Calculated properties

With r2SCAN fit to orders, we obtain for Cr2 O4 Si1 (Fddd) (transition: Néel) (remark: from a doubtful fit) a mean-field Néel temperature T_N from energy mapping of 1682 K, a Curie–Weiss temperature Θ$_{CW}$ from exchange parameters fitted to magnetic orderings of -1682 K, a magnon bandwidth from energy mapping of 151 meV and a magnon velocity from energy mapping of 60.9 km s⁻¹.